Computed values

Formula & Symmetry & Method & Remark & Magnetization M [μ_B/atom] \\
\hline
BaGaBi2 & C2/c & r2SCAN meta-GGA & - & 0.0 \\
orthorhombic BiCu$_3$O$_6$ & Cmmm, orthorhombic & r2SCAN meta-GGA & - & 0.4 \\
rhombohedral Nb$_7$Rh & R$\bar{3}$m, rhombohedral & r2SCAN meta-GGA & - & 0.0 \\
monoclinic AgAuTeS$_3$ & P2$_1$/m, monoclinic & r2SCAN meta-GGA & - & 0.0 \\
Li3GaGeO5 & Pna21 & r2SCAN meta-GGA & - & 0.0 \\
baddeleyite-type NbON & P21/c & HSE06 hybrid DFT & - & 0.0 \\
monoclinic Pd$_5$B & P2$_1$/c, monoclinic & DFT (PBEsol) & - & 0.0 \\
orthorhombic MgSb$_2$Se$_4$ & Cmc2$_1$, orthorhombic & r²SCAN+rVV10 & - & 0.0 \\
half-Heusler HfCoBi & F-43m & r²SCAN+rVV10 & - & 0.0 \\
Sc3InS & Pnma & r²SCAN+rVV10 & - & 0.0 \\
orthorhombic Ba$_2$Ga$_2$O$_5$ & Pbca, orthorhombic & r2SCAN meta-GGA & - & 0.0 \\
monoclinic Ti$_{16}$CoSi$_{31}$ & C2, monoclinic & r2SCAN meta-GGA & the magnetic order is undecided & 0.0 \\